GdSiTe3 in #12 by r2SCAN+rVV10 -> formation energy -0.9 eV per atom
intermetallic V2CoBe3 in #166 by DFT-r2SCAN -> density 5.15 g/cm³, energy above competing phases 18 meV/atom, cohesive energy 4.47 eV/atom, states at Fermi level 0.70 per eV per atom